| compound | space group | functional | bulk resistivity at room temperature [micro-ohm cm] |
|---|---|---|---|
| YPt | Cmcm | GGA-PBEsol | 15 |
| antiperovskite Sc<sub>3</sub>InB | - | GGA-PBEsol | 100 |
| LiMg<sub>2</sub>Tl | Fm-3m | r²SCAN | 29 |
| LiCuAl2 | Fm-3m | r²SCAN | 9 |